First-principles data

CuTl3As2Se2 [P-4m2]
functional: SCAN0
remark: doubtful: the k-mesh, or the interpolation on it, may be too coarse
calculated electronic band gap: 0.4 eV

VF5 [P4/n, tetragonal], under 6 GPa pressure
functional: HSE06+D3
calculated electronic band gap: 5.2 eV

Co3Y2Ge [R-3m, rhombohedral]
functional: hybrid DFT (HSE06)
calculated electronic band gap: 0.0 eV

AuAsCO [P21/m], on the lattice of AgAsCO
functional: HSE06+D3(BJ)
calculated electronic band gap: 1.4 eV

AuRbC2 [P4/mmm, tetragonal]
functional: hybrid DFT (HSE06)
calculated electronic band gap: 3.0 eV

Sn2Mo3V3 [R32, rhombohedral]
functional: hybrid DFT (HSE06)
calculated electronic band gap: 0.0 eV

InGa3P2As2 [Amm2]
functional: DFT (LDA)
calculated electronic band gap: 0.5 eV

Ga2NP [P3m1, trigonal], ε_biax = -1.2% in the (10-10) plane
functional: DFT (LDA)
calculated electronic band gap: 0.0 eV

KSbTe2 [R3m, rhombohedral]
functional: hybrid DFT (HSE06)
calculated electronic band gap: 1.0 eV

Na3VO8 [I-42m]
functional: DFT (PBEsol)
calculated electronic band gap: 1.1 eV

InGeSbSe4 [R3m, rhombohedral], +4.5% shear, axes [11-20] and [0001]
functional: r2SCANh
calculated electronic band gap: 0.3 eV

Heusler AlPd2Zr
functional: hybrid DFT (HSE06)
calculated electronic band gap: 0.0 eV
observed: band gap 0 eV (Heusler, a metal, no gap)

wurtzite ZnSe [P63mc, hexagonal]
functional: hybrid DFT (HSE06)
calculated electronic band gap: 2.5 eV
observed: band gap 2.8 eV (wurtzite, 0 K, direct)

MoV2O8 [Cmm2, orthorhombic], +2% equibiaxial strain in (001), other strain components zero
functional: hybrid DFT (HSE06)
calculated electronic band gap: 2.1 eV

CdMgB4C4 [P2/m, monoclinic]
functional: DD-r2SCANH
calculated electronic band gap: 1.5 eV

InHAt2 [P63/mmc, hexagonal]
functional: HSE06+D3(BJ)
calculated electronic band gap: 0.0 eV

CoZr2Si2 [Immm, orthorhombic]
functional: PBEsol+DMFT
calculated electronic band gap: 0.0 eV

TiNiSi4 [P4/mmm], -1.6% biaxial strain in the (100) plane
functional: hybrid DFT (HSE06)
calculated electronic band gap: 0.0 eV

Co2NbZr2 [Immm, orthorhombic]
functional: hybrid DFT (HSE06)
calculated electronic band gap: 0.0 eV

ZnGa4P4S [R3m]
functional: DD-PBE0
calculated electronic band gap: 2.2 eV

In3Te4 [R-3m, rhombohedral], +1% equibiaxial strain in (0001), other strain components zero
functional: HISS
calculated electronic band gap: 0.0 eV

VAlO4 [C2/m, monoclinic]
functional: hybrid DFT (HSE06)
calculated electronic band gap: 3.9 eV

PbAg2BeTe4 [I-42m, tetragonal]
functional: DFT (r2SCAN)
calculated electronic band gap: 0.0 eV

HgZr2ScN [P4/mmm, tetragonal]
functional: SG4
calculated electronic band gap: 0.0 eV

AlNi6Mo [P4/mmm, tetragonal]
functional: DFT (LDA)
calculated electronic band gap: 0.0 eV

Zn6S5Se [R3m, rhombohedral]
functional: DD-PBE0
calculated electronic band gap: 2.9 eV

AgLaCaS3 [P21/m, monoclinic]
functional: DFT (r2SCAN)
calculated electronic band gap: 1.6 eV

TiTe4 [P4/mcc]
functional: hybrid DFT (HSE06)
calculated electronic band gap: 0.0 eV

Ta2W2S7Se [P3m1, trigonal]
functional: HISS+SOC
calculated electronic band gap: 0.0 eV

GaIr2Ta [I4/mmm, tetragonal]
functional: HSE12s
calculated electronic band gap: 0.0 eV

PdHf3 [P4/mmm, tetragonal]
functional: HSE12
calculated electronic band gap: 0.0 eV

SnInRh2 [P4/mmm, tetragonal]
functional: BEEF-vdW
calculated electronic band gap: 0.0 eV